Crystal  Case  Functional  Distance between P and its nearest B neighbour [Å]  Bond-stretching force constant k between P and its nearest B neighbor [eV/Å²]
zinc-blende BN  P at an interstitial site, q = +1  r²SCAN  1.89  12.6